Calculated properties

clean monoclinic HfO2(-111) surface, C atom (bonded to O and 2 C, and to O of the surface) of intact adsorbed hexafluoroacetylacetone (enol), coverage 0.76 per nm² / PBEsol ΔSCF on r2SCAN+rVV10 geometries (remark: its lab check passed, but had no case like this; at best metastable, as a reacted form is lower) / core-level C 1s binding energy (from the vacuum level of the adsorbate-free surface, calibrated to one measured line) 294.13 eV
α-cristobalite SiO2(101) with 4.9 single silanols per nm², C atom (in C10H29N4Ta; bonded to 3 H and C; one of 3 alike) of reacted Ta(NtBu)(NMe2)3 (turned into C10H29N4Ta (with H2 from the slab, on O)), coverage 0.61 per nm² / PBEsol ΔSCF on r2SCAN+rVV10 geometries (remark: its lab check passed, but had no case like this; other products may be lower) / core-level C 1s binding energy (from the vacuum level of the adsorbate-free surface, calibrated to one measured line) 290.41 eV
H–Si(100)(2×1) with one Si–H bond per dimer atom, C atom (in C2H6Ga; bonded to 3 H and Ga; one of 2 alike) of reacted GaMe3 (split into C2H6Ga (on Si) and CH3 (on Si)), coverage 0.85 per nm² / r2SCAN ΔSCF on r2SCAN+rVV10 geometries (remark: its lab check passed, but had no case like this; other products may be lower) / core-level C 1s binding energy (from the vacuum level of the adsorbate-free surface, calibrated to one measured line) 288.58 eV
β-Si3N4 (0001) facet functionalized with NH2 at 6.0/nm² and NH at 6.0/nm², C atom (in C8H10O2Ru; bonded to O and Ru; one of 2 alike) of the adsorbed product of the step Ru(dmbd)(CO)3 → Ru(dmbd)(CO)2* + CO (dmbd = 2,3-dimethylbutadiene), coverage 0.67 per nm² / HSE06 ΔSCF on r2SCAN+rVV10 geometries (remark: its lab check passed, but had no case like this; the product may have lower forms) / core-level C 1s binding energy (from the vacuum level of the adsorbate-free surface, calibrated to one measured line) 290.88 eV
gaseous benzaldehyde, C atom (bonded to H and 2 C; C-C 1.38 to 1.39 Å; one of 2 alike), isolated molecule / HSE06 ΔSCF on r2SCAN+rVV10 geometries / core-level C 1s binding energy (from the vacuum level, calibrated to one measured line) 290.76 eV / core-level C 1s binding-energy shift (relative to C bonded to 4 H in gaseous CH4) -0.08 eV
amorphous Al2O3 surface with OH at an areal density of 7.2 nm⁻², C atom (bonded to 3 H and N; one of 4 alike) of intact adsorbed SiH2(NMe2)2, coverage 0.90 per nm² / r2SCAN ΔSCF on r2SCAN+rVV10 geometries (remark: its lab check passed, but had no case like this; one small patch, and a learned potential made the glass; the surface is metastable, as it has a lower form) / core-level C 1s binding energy (from the vacuum level of the adsorbate-free surface, calibrated to one measured line) 291.11 eV
Ru(0001)-p(2×2)-O (θ = 1/4, hcp sites), C atom (in C14H17Ru; bonded to H, 2 C and Ru; one of 7 alike) of the adsorbed product of the step Ru(EtCp)2 → C14H17Ru* + H* (Ru(EtCp)2 dissociates at a C-H bond of an ethyl's CH3), coverage 0.99 per nm² / RPBE ΔSCF on r2SCAN+rVV10 geometries (remark: its lab check passed, but had no case like this; the product may have lower forms) / core-level C 1s binding energy (from the Fermi level, calibrated to one measured line) 284.37 eV
clean Mo(110) surface, C atom (bonded to 3 H and In, and to Mo of the surface) of intact adsorbed InMe3, coverage 0.89 per nm² / RPBE ΔSCF on r2SCAN+rVV10 geometries (remark: its lab check passed, but had no case like this; partly dissociated, with a bond stretched by over 18%; at best metastable, as a reacted form is lower) / core-level C 1s binding energy (from the Fermi level, calibrated to one measured line) 283.20 eV
bare Ir(111), C atom (in CO; bonded to O, and to Ir of the surface; one of 2 alike) of reacted CoCp(CO)2 (split into C5H5Co (on Ir) and 2 × CO (on Ir)), coverage 0.98 per nm² / RPBE ΔSCF on r2SCAN+rVV10 geometries (remark: its lab check passed, but had no case like this; other products may be lower) / core-level C 1s binding energy (from the Fermi level, calibrated to one measured line) 286.00 eV
bare Cu(111), C atom (bonded to 2 H and C, and to Cu of the surface; one of 2 alike) of intact adsorbed C2H4, coverage 1.14 per nm² / RPBE ΔSCF on r2SCAN+rVV10 geometries / core-level C 1s binding energy (from the Fermi level, calibrated to one measured line) 283.99 eV
clean (100)-oriented TiN surface, C atom (in C9H17HfN2; bonded to H, 2 C and Hf; one of 5 alike) of the adsorbed product of the step HfCp(NMe2)3 → Hf(C5H5)(NMe2)2* + NMe2*, coverage 0.86 per nm² / PBEsol ΔSCF on r2SCAN+rVV10 geometries (remark: its lab check passed, but had no case like this; the program warned about the relaxation's electronic state; the product may have lower forms) / core-level C 1s binding energy (from the Fermi level, calibrated to one measured line) 285.37 eV
gaseous 1-dimethylamino-2-propanol (Hdmap), C atom (bonded to H, O and 2 C), isolated molecule / HSE06 ΔSCF on r2SCAN+rVV10 geometries / core-level C 1s binding energy (from the vacuum level, calibrated to one measured line) 291.92 eV / core-level C 1s binding-energy shift (relative to C bonded to 4 H in gaseous CH4) 1.08 eV